Q: What does r²SCAN-L give for AlB4Ti3 (Pmmm) (remark: doubtful: it includes the strain energy of another functional's geometry)?
A: The enthalpy of formation is -0.9 eV atom⁻¹.

Task: estimate the DFT (PBEsol) result for Cu2InMg3 (P4/mmm).
Answer: enthalpy of formation -0.1 eV atom⁻¹

Task: estimate the MACE-MPA-0 (machine-learned potential) result for Mg2PdAg (P4/mmm).
Answer: enthalpy of formation -0.5 eV atom⁻¹

Q: What does RPA@r²SCAN give for Ag3Ga (Pm-3m)?
A: The enthalpy of formation is 0.0 eV atom⁻¹.

Q: What does rev-vdW-DF2 give for MgAl2Se4 (I-42m)?
A: The enthalpy of formation is -1.0 eV atom⁻¹.

Task: estimate the SevenNet-l3i5 (machine-learned potential) result for Lu3NbO7 (Cmcm).
Answer: enthalpy of formation -3.3 eV atom⁻¹

Q: What does DFT (PBEsol) give for HgMgS4Zn2 (P-4m2)?
A: The enthalpy of formation is -0.8 eV atom⁻¹.

Task: estimate the DFT (PBEsol) result for BaSr4O5 (C2/m).
Answer: enthalpy of formation -2.8 eV atom⁻¹

Task: estimate the AM05+SOC result for Al3MgSr (I-4m2) (remark: doubtful: it includes the strain energy of another functional's geometry).
Answer: enthalpy of formation -0.1 eV atom⁻¹

Task: estimate the SevenNet-0+D3(BJ) (machine-learned potential) result for F2SeTh (Pmmn).
Answer: enthalpy of formation -3.2 eV atom⁻¹

Task: estimate the PET-OMat-S (machine-learned potential) result for Br2KRb (R-3m).
Answer: enthalpy of formation -1.9 eV atom⁻¹

Task: estimate the HSE06 hybrid DFT result for Sc4Te3 (R-3m) (remark: doubtful: it includes the strain energy of another functional's geometry).
Answer: enthalpy of formation -1.0 eV atom⁻¹

Q: What does DFT (PBEsol) give for BrCsH3K3 (Pmmm)?
A: The enthalpy of formation is -0.6 eV atom⁻¹.

Q: What does r²SCAN+rVV10 give for Ge5Se6 (C2/m) (remark: doubtful: it includes the strain energy of another functional's geometry)?
A: The enthalpy of formation is -0.2 eV atom⁻¹.

Task: estimate the DFT (PBEsol) result for Hf2Ir3Mg (P4/mmm).
Answer: enthalpy of formation -0.8 eV atom⁻¹

Q: What does DFT (PBEsol) give for Al4Cu5In (P4/mmm)?
A: The enthalpy of formation is -0.1 eV atom⁻¹.